First-principles data

- Cd5MgSe6 in C222: RS-DDH computed band gap Eg 1.97 eV
- Ga2AgAu2Sc in P-3m1: MACE-MPA-0 (machine-learned potential) cell volume per atom 18.1 A^3/atom
- Pd4Se3S5 in P3m1: r²SCAN+D3(BJ) density of states within about 0.4 eV of the Fermi energy 0.331 states/eV per atom
- As2TeSeCl2 in P-1: TASK CBM effective mass 0.63 m_e
- TiAs2O6Cl2 in P-3: DFT-LDA computed band gap Eg 2.81 eV
- H4FeO2Br2 in C2/m: DFT (r2SCAN) cell volume per atom 14.2 A^3/atom
- Sn2Zn2CaBa in P-3m1: hybrid DFT (HSE06) density of states within about 0.2 eV of the Fermi energy 0.104 states/eV per atom, polycrystalline shear modulus in the Voigt-Reuss-Hill approximation 31.35 GPa, E_Hill 74.40 GPa, second-order elastic constant C11 108.8 GPa, second-order elastic constant C12 24.18 GPa, second-order elastic constant C13 21.55 GPa
- TlTa3 in P4/mmm: HISS density of states within about 0.2 eV of the Fermi energy 0.383 states/eV per atom, mean Fermi speed 4.585 10⁵ m/s
- Cu2Te2Se in C2/m, with the lattice vectors of Ag2Te2Se: DFT (PBEsol) density of states within about 0.2 eV of the Fermi energy 0.682 states/eV per atom
- InCd2PN4 in Pmn21: DFT (PBEsol) formation enthalpy -0.15 eV/atom
- GaAl3As3Sb in P3m1: DFT (PBEsol) formation enthalpy -0.29 eV/atom
- FeRh4 in I4/m: v2-sregTM (remark: not the ground state) density of states within about 0.2 eV of the Fermi energy 1.179 states/eV per atom, near-EF spin polarization 9.37 %, largest atomic spin magnetic moment 3.049 μ_B
- antifluorite Mg2C, biaxially strained by +1.5% in the (110) plane: DFT-LDA (remark: without LO-TO splitting) top zone-centre optical mode 423 cm^-1
- LaRh2PtB in P4/mmm: DFT (r2SCAN) electrical resistivity at 300 K 19.6 μΩ-cm
- Al2InP2Sb in I-4m2, 8 GPa: r²SCANh computed minimum direct band gap 1.863 eV
- Zn4MgS3Te2 in Imm2, under uniaxial strain of +2% in the [100] direction, other dimensions fixed: hybrid DFT (HSE06) computed band gap Eg 2.02 eV